Computed values

1. SiCl3I* ⟶ SiCl3* + I* at the Ni-terminated (100) facet of δ-phase Ni2Si (lattice constants b < a < c): optB88-vdW//rev-vdW-DF2 (remark: the same calculation in rev-vdW-DF2 missed its lab check) energy barrier for the surface reaction from the adsorbed initial state 0.41 eV, energy of the activated complex relative to the reactant in the gas phase -0.94 eV
2. Y on Si's site in a stack of amorphous SiO2 between Ru(0001) electrodes with 1.1 more O per nm², distance 2.6 Å to the electrode's outermost atomic plane, interface 1, bonds to 4 O, 10.5×10¹³ cm⁻²: r2SCAN (remark: one site in one model; not checked against measurements) formation energy at the electrode's Fermi level (against hcp Y and Si) -1.64 eV
3. first transition state in the aqueous cleavage of the Ge-O bond of GeH(GeH3)2-OH (a cluster model of germanium) by HF with H3O⁺, 3 further explicit waters, etchant at 1 mol/L, its parts already together, associative path; at this point: Ge-F forms and H transfer: B3LYP-D4/C-PCM (remark: a structure keeps a stray imaginary mode) germanium–oxygen separation along the bond to the leaving group 2.075 angstrom, imaginary frequency magnitude 126 cm^-1, bond-forming Ge–F distance 2.256 angstrom, entering group–reaction centre–leaving group angle 174 degrees
4. bixbyite-type Y2O3(111) with 6.2 HCl per nm² adsorbed on the clean surface, 1.94 nm² supercell: rev-vdW-DF2//r2SCAN+rVV10 (remark: a rebuilt layer, which a real surface needn't reach) change in the vacuum level from the unmodified surface, with potentials aligned deep in the slab 0.89 eV
5. Nb, vacancy-mediated Al diffusion on the Nb sublattice, path: the lowest for long-range travel: PBEsol (remark: a rival form or path lies close; an unconfirmed saddle; this method missed its lab check) lowest eigenvalue of the saddle-point elastic dipole tensor relative to the orientation-averaged ground state (positive for lattice expansion) -1.7 eV, intermediate principal component of the activation elastic dipole, saddle point minus orientation-averaged ground state (positive if it expands the crystal) 3.4 eV, largest principal value of the saddle-point elastic dipole tensor relative to the orientationally averaged ground-state dipole tensor (positive for lattice expansion) 3.4 eV
6. Ni(111) under 1.5% of biaxial compression: r2SCAN+rVV10 work function 5.04 eV
7. Ga2O3 with an amorphous structure, O atom (bonded to 4 Ga; 3.35 Å from the defect) at an O vacancy holding one H (charge +1; as H on metal; the missing O was bonded to 3 Ga; nearest metals Ga at 1.7 Å, Ga at 2.5 Å, Ga at 2.6 Å, Ga at 3.6 Å and Ga at 3.6 Å): HSE06 on r2SCAN geometries (remark: such values missed their lab check; a learned potential made the glass; includes a lasting rearrangement of the glass) ¹⁷O QCC (C_Q) 2.86 MHz
8. pseudomorphic Re film on Ag(100), 3 ML: r2SCAN+rVV10 surface work function 4.94 eV, shortest distance between the first layer and substrate Ag atoms 2.89 angstrom, QTAIM (Bader) charge per atom of the first layer 0.08 e, magnitude of the topmost atomic layer's Hirshfeld magnetic moment per atom (spin only) 0.00 Bohr magnetons, surface-layer d-band centre with respect to the Fermi level -0.75 eV
9. gas-phase reaction Si(NMe2)(OMe)3 → SiH(OMe)3 + MeN=CH2: transition-state theory on ωB97M-V//PBE0-D3(BJ) (remark: not checked against measurements; a structure keeps a stray imaginary mode) log10(k∞/s⁻¹) at 200 °C -24.1, log10(k∞/s⁻¹) at 300 °C -17.7, log10(k∞/s⁻¹) at 400 °C -13.1
10. InGaZnO4 (P2/m), Ir on Ga's site, Ga and Zn ordered in rows, charge +3, spin 1/2, about Cs symmetry: r2SCAN on HSE06 geometries spin population summed over all Ga atoms 0.00 electrons, spin population summed over all In atoms 0.00 electrons, spin population summed over all Ir atoms 0.45 electrons, spin population summed over all O atoms 0.53 electrons, spin population summed over all Zn atoms 0.02 electrons
11. clean C54-TiSi2(001) with adsorbed Si2Cl6, adsorbed as the whole molecule, 0.64 per square nanometre: r2SCAN+rVV10 (remark: not checked against measurements; partly dissociated, with a bond stretched by over 18%; the thin slab distorts; the surface is metastable, as it has a lower form; at best metastable, as a reacted form is lower in r2SCAN+rVV10; a bond of the surface opens) adsorption energy, defined as E(adsorbate/surface) − E(surface) − E(free adsorbate) -2.60 eV
12. bare Ge(100) p(2×2) surface with tilted dimers, O atom (bonded to 3 Ge of the surface) of reacted O2 (split into 2 × O (on Ge)), surface concentration Γ = 0.78 nm⁻²: PBEsol ΔSCF on r2SCAN+rVV10 geometries (remark: other products may be lower) BE(O 1s) relative to E_vac of the surface prior to adsorption (single-line experimental calibration) 535.59 eV
13. gas-phase ion-pair formation e⁻ + InMe2(NH3) → InMe2⁻ + NH3⁺ + e⁻: ωB97M-V//ωB97X-D3(BJ) (remark: not checked against measurements) thermodynamic threshold (T = 0 K) 9.39 eV
14. gaseous CoO2, name: cobalt dioxide: ωB97M-V//ωB97X-D3(BJ) (remark: not checked against measurements; unsure, as CCSD(T) disagrees; a ground state's spin is unsure; spin-contaminated; lacks the spin-orbit correction) adiabatic ionization energy (AIE) including structural rearrangement of the cation 8.90 eV
15. H/Si(100)-(2×1) (1 ML, one H per dimer atom), surface Si atom (bonded to 2 H and 2 Si; 0.1 Å above the adsorbate-free surface's top heavy atom) beside reacted AlHMe2 (inserted into a surface Si-Si bond), surface concentration Γ = 0.85 nm⁻²: r2SCAN on r2SCAN+rVV10 geometries (remark: other products may be lower) initial-state Bader charge of Si (no core hole) 1.00 e, Bader charge on Si in the core-hole state, including the charge of the hole 0.02 e
16. RhSi(011) surface reaction SiH3OC(CH3)(CHC(CH3)(O)) → SiH2OC(CH3)(CHC(CH3)(O)) + H (all species adsorbed, Si termination, MnP prototype, axes b < a < c): harmonic transition-state theory on rev-vdW-DF2 (remark: this method missed its lab check on barriers; a lower, chelated state may have been missed; the saddle is mainly another motion than the bond's breaking) base-10 logarithm of the forward reaction rate constant in s⁻¹ at 200 °C 12.1, base-10 logarithm of the forward reaction rate constant in s⁻¹ at 300 °C 12.2, base-10 logarithm of the forward reaction rate constant in s⁻¹ at 400 °C 12.3